crystal	space group	method	ionisation energy of a hydrogen-like donor [meV]	donor Bohr radius [angstrom]	static dielectric constant for point-charge screening
InGa(BO3)2	R-3	DFT-r2SCAN	104.8	7.3	9.6
magnesium zinc nitride (Mg$_5$ZnN$_4$)	#59	DFT-r2SCAN	17.1	32.5	13.1
Rb2LiAsO4	Cmc21	DFT-r2SCAN	208.19	5.5	7.2
β-Ge3N4	P63/m	DFT-r2SCAN	45.5	16.9	9.3
indium gallium phosphide (In$_3$GaP$_4$)	#215	r2SCAN+rVV10	8.5	68.5	12.4
NaGaTe2	I-42d, No. 122	r2SCAN+rVV10	40.5	19.1	9.3
silver zinc gallium selenide (AgZn$_2$GaSe$_4$)	#121	r2SCAN+rVV10	16.4	44.3	9.9
BeGeN2	Pmc21	DFT-r2SCAN	54.9	14.3	9.2
K$_2$TeBr$_2$Cl$_4$	#87	r2SCAN+rVV10	293.8	3.6	7.7
lithium beryllium arsenide (LiBeAs)	#129	DFT-r2SCAN	30.1	15.2	15.0
Cu$_2$SiTe$_3$	#9	r2SCAN+rVV10	16.7	27.5	15.6
Zn$_8$TeSe$_7$	#216	DFT-r2SCAN	19.1	38.6	9.7
magnesium indium selenide (Mg$_3$In$_2$Se$_6$)	#166	r2SCAN+rVV10	15.4	37.2	12.6
lithium thallium magnesium selenide (LiTlMgSe$_3$)	#8	r2SCAN+rVV10	34.3	21.0	10.1
scandium indium oxide (ScIn$_3$O$_6$)	#206	DFT-r2SCAN	29.3	19.4	12.6
lanthanum orthoantimonate	#14	DFT-r2SCAN	50.4	9.6	15.1